When LaNiO4 (space group P-1) (-2% [001] uniaxial strain) is calculated with PBEsol+DMFT, the largest lasting moment of a d shell in the paramagnet is 1.051 μB and the largest instantaneous moment of a d shell is 1.358 μB. When Ca2Cd3Se4Te (space group Cm) is calculated with r²SCAN+D3(BJ) (remark: doubtful: it includes the strain energy of another functional's geometry), the formation energy is -1.24 eV/atom. We ran r²SCAN+SOC on Rh (space group P63/mmc) and found that its density of states within about 0.2 eV of the Fermi level is 1.411 states/eV per atom and its energy relative to the fcc structure is 22.25 meV/atom. As measured, ZnS0.5Te0.5 (alloy) has a band gap of 2.36 eV. When Zn2TeS (space group P1) is calculated with HSE06+D3(BJ), the calculated band gap is 2.01 eV. We ran PBEsol on MgZn4S5 (space group I-4m2) and found that its lowest optical phonon at the zone centre (negative if imaginary) is 60.71 cm⁻¹, its mean electronic relative permittivity is 5.649, its mean lattice thermal conductivity at 300 K is 17.18 W/(m K), its lattice thermal conductivity across the c axis at 300 K is 19.57 W/(m K), its mean lattice thermal conductivity at 300 K with a single isotope of each element is 18.04 W/(m K) and its long-wavelength refractive index (mean over directions) is 2.377. We ran LDA on H4SnNCl3 (space group R3) (remark: doubtful: it relaxed to a cell whose proportions differ from the given one's by over 8%) and found that its volume is 17.4 Å³/atom. We ran r²SCAN on MgAu2Sn (space group P4/mmm) and found that its density is 11.60 g/cm³, its mean distance to the nearest neighbour is 2.955 Å, its lattice constant a is 4.440 Å, its lattice constant c is 3.900 Å and its mean distance from the Au site to its 12 nearest neighbours is 3.016 Å. We ran HSE06 on Pb5Se4Te (space group C2/m) (+1.5% [001] uniaxial strain) (remark: without LO-TO splitting) and found that its highest zone-center phonon is 134 cm-1.